* HfO₂ (polar orthorhombic, No. 29) doped with Ga and Ta on 12.5% and 12.5% of the cation sites respectively, mechanically free, single Hf₂₄Ga₄Ta₄O₆₄ SQS, monodomain, long axis as 1, polarization as 3, sign of P taken from the fluorite reference: r²SCAN+rVV10 (remark: not checked against measurements) stiffness coefficient C11 268 GPa, stiffness coefficient C22 375 GPa, stiffness coefficient C33 392 GPa, stiffness coefficient C23 127 GPa, stiffness coefficient C13 71 GPa, stiffness coefficient C12 94 GPa
* wurtzite AlN with Mg on 25% of the cation sites and Zr on 25% of the cation sites, with the dopants filling whole columns along c, stress-free, Al24Mg12Zr12N48 cell, single domain: PBEsol (remark: not checked against measurements) stiffness coefficient C11 268 GPa, stiffness coefficient C12 142 GPa, stiffness coefficient C13 117 GPa, stiffness coefficient C33 182 GPa, stiffness coefficient C44 95 GPa
* wz-Al₀.₆₇Sc₀.₃₃N:Zn,Ti with 4.17% Zn and 4.17% Ti as percentages of all cation sites, single-domain, fully relaxed Al₂₈Sc₁₆Ti₂Zn₂N₄₈ supercell, one special quasi-random structure: LDA (remark: not checked against measurements) stiffness coefficient C11 300 GPa, stiffness coefficient C12 161 GPa, stiffness coefficient C13 143 GPa, stiffness coefficient C33 167 GPa, stiffness coefficient C44 98 GPa
* polar orthorhombic (Pca21) Hf0.5Zr0.5O2 with Co on 6.25% of the cation sites and compensating vacancies on 3.12% of the O sites, stress-free, one quasi-random Hf15Zr15Co2O62 cell, single domain, axis 1 the long one and 3 along the polarization as counted from fluorite: r²SCAN (remark: not checked against measurements) stiffness coefficient C11 343 GPa, stiffness coefficient C22 376 GPa, stiffness coefficient C33 387 GPa, stiffness coefficient C23 130 GPa, stiffness coefficient C13 108 GPa, stiffness coefficient C12 136 GPa
* polar orthorhombic (Pca21) HfO2 with La on 6.25% of the cation sites and compensating vacancies on 1.56% of the O sites, (111) film at -2% biaxial strain, one quasi-random Hf30La2O63 cell, single domain, axis 1 the long one and 3 along the polarization as counted from fluorite: LDA (remark: not checked against measurements) stiffness coefficient C11 425 GPa, stiffness coefficient C22 385 GPa, stiffness coefficient C33 380 GPa, stiffness coefficient C23 140 GPa, stiffness coefficient C13 150 GPa, stiffness coefficient C12 180 GPa
* La-doped wurtzite AlN with La on 33.3% of cation sites, single-domain (0001) epitaxial film, +1% biaxial strain, alloy modeled by one Al₃₂La₁₆N₄₈ SQS: PBEsol (remark: not checked against measurements) stiffness coefficient C11 182 GPa, stiffness coefficient C12 102 GPa, stiffness coefficient C13 99 GPa, stiffness coefficient C33 217 GPa, stiffness coefficient C44 43 GPa
* polar orthorhombic (Pca21) Hf0.5Zr0.5O2 with Ca on 6.25% of the cation sites and compensating vacancies on 3.12% of the O sites, (001) film at +2% biaxial strain, one quasi-random Hf15Zr15Ca2O62 cell, single domain, axis 1 the long one and 3 along the polarization as counted from fluorite: PBEsol (remark: not checked against measurements) stiffness coefficient C11 250 GPa, stiffness coefficient C22 331 GPa, stiffness coefficient C33 328 GPa, stiffness coefficient C23 105 GPa, stiffness coefficient C13 81 GPa, stiffness coefficient C12 80 GPa
* wurtzite GaN with Ca on 12.5% of the cation sites and Si on 12.5% of the cation sites, stress-free, one quasi-random Ga36Ca6Si6N48 cell, single domain: PBEsol (remark: not checked against measurements) stiffness coefficient C11 281 GPa, stiffness coefficient C12 121 GPa, stiffness coefficient C13 99 GPa, stiffness coefficient C33 302 GPa, stiffness coefficient C44 76 GPa
* Ga-doped wurtzite Al₀.₆₇Sc₀.₃₃N with Ga on 8.33% of cation sites, single-domain (0001) epitaxial film, -1% biaxial strain, alloy modeled by one Al₂₈Sc₁₆Ga₄N₄₈ SQS: r²SCAN (remark: not checked against measurements) stiffness coefficient C11 317 GPa, stiffness coefficient C12 154 GPa, stiffness coefficient C13 132 GPa, stiffness coefficient C33 241 GPa, stiffness coefficient C44 92 GPa
* Ga₀.₇₅Sc₀.₂₅N (wurtzite, compensated vacancies, cation sites 2.08% vacant, N sites 2.08% vacant), single-domain, fully relaxed Ga₃₅Sc₁₂N₄₇ supercell, one special quasi-random structure: HSE06 (remark: not checked against measurements) stiffness coefficient C11 276 GPa, stiffness coefficient C12 126 GPa, stiffness coefficient C13 101 GPa, stiffness coefficient C33 256 GPa, stiffness coefficient C44 76 GPa
* polar orthorhombic (Pca21) ZrO2 with Yb on 12.5% of the cation sites and compensating vacancies on 3.12% of the O sites, stress-free, one quasi-random Zr28Yb4O62 cell, single domain, axis 1 the long one and 3 along the polarization as counted from fluorite: HSE06 (remark: not checked against measurements; the polar phase is strongly distorted) stiffness coefficient C11 325 GPa, stiffness coefficient C22 394 GPa, stiffness coefficient C33 385 GPa, stiffness coefficient C23 132 GPa, stiffness coefficient C13 96 GPa, stiffness coefficient C12 130 GPa
* wurtzite Al₀.₆₇Sc₀.₃₃N co-doped with Ti on 8.33% of cation sites and C on 8.33% of anion sites, single-domain, fully relaxed Al₂₈Sc₁₆Ti₄C₄N₄₄ supercell, one special quasi-random structure: r²SCAN (remark: not checked against measurements) stiffness coefficient C11 302 GPa, stiffness coefficient C12 153 GPa, stiffness coefficient C13 133 GPa, stiffness coefficient C33 188 GPa, stiffness coefficient C44 107 GPa